Ca₃Ni₄Si₄N₃ (space group #139), Al substituting for Si (site 1 of 2), Al doping level: 12.5% | r2SCAN+rVV10 | D(E) averaged from about 0.4 eV below to about 0.4 eV above EF 0.243 states/eV per atom